DFT results

The (112) facet of LaRu2SiC (Cmcm, no. 63) was studied in DFT (r2SCAN), where its surface energy σ equals 1.5 J/m².
Within DFT (r2SCAN), Zr3PtC (Cmcm) is found to have a net magnetization of 0.0 Bohr magnetons per atom.
Within DFT (r2SCAN), the (111) facet of WCr2 (Fd-3m, no. 227) (without spin polarization) is found to have a surface energy σ of 3.7 J/m².
Interstitial N in Zr5RuSb2 (I4/mcm) was studied in DFT (r2SCAN), where its E_bind (single N interstitial) equals 2.72 eV, its relaxation volume Ω_rel of an interstitial nitrogen atom equals 11.1 Å³ and its total magnetic moment of the cell with one extra N atom relative to the pristine cell equals 0.00 Bohr magnetons.
Cr11Si24As (F222, no. 22) was studied in r²SCANh, where its maximum magnetic moment on an individual atom equals 0.38 Bohr magnetons and its μ_0M_s equals 0.03 T.
Within DFT (r2SCAN), the (101) facet of Lu12BiSb3O28 (C2/m, no. 12) is found to have an E_vac − E_VBM of 6.2 eV.
Within HSE06, as a correction to r²SCAN+rVV10, the (110) facet of Zn3Ta2O8 (C2/c, no. 15) is found to have an ionization energy I from DFT-HSE06 of 8.50 eV and an electron affinity χ calculated with HSE06 of 2.99 eV.
Ca4Zr4Ge7SiO28 (P1, no. 1) was studied in DFT (r2SCAN), where its atomic volume equals 13 Å^3/atom.
Within hybrid DFT (HSE06), strontium zincate (Pnma, no. 62) is found to have a ΔHf of -2.2 eV per atom.
ε-iron monosilicide (P213, no. 198) was studied in r²SCANh, where its net magnetization equals 0.0 Bohr magnetons per atom. As measured, FeSi (phase not stated) has a saturation moment per atom of 0.1 μB (5 K, disordered alloy, per Fe atom, magnetisation measurements).
BaCaZnP2 (Cmc21, no. 36) was studied in hybrid DFT (HSE06), where its computed Eg equals 1.2 eV.
Within RPBE, antiperovskite Ca3BiN (Pm-3m) is found to have a DFT (RPBE) adsorption energy for H* of -0.56 eV.
Within evGW0 from r²SCAN, Ag2HgSnTe2S2 (C2, no. 5) is found to have a minimum direct band gap (evGW0) of 0.57 eV.
Within r²SCAN+rVV10, Ni2AuSn4 (R-3m, no. 166) is found to have a ρ_calc of 9.64 g/cc, an E_hull (compound itself excluded from the hull) of -9 meV/atom, an atomisation energy per atom of 4.14 eV per atom and a Fermi-level density of states of 0.34 per eV per atom.
Within the study of doping limits (r²SCAN, against HSE06's band edges), Ba4TiP4 (P-43n, no. 218) is found to have an n-type Fermi-level pinning position below the conduction band edge of -0.08 eV, a p-type doping limit relative to the valence band maximum of 0.22 eV and a lower of the two doping limits, each measured into the gap from its band edge of -0.08 eV.
Ca3Ga3N5 (P-1) was studied in DFT-LDA, where its computed minimum vertical gap between the valence and conduction bands equals 1.99 eV.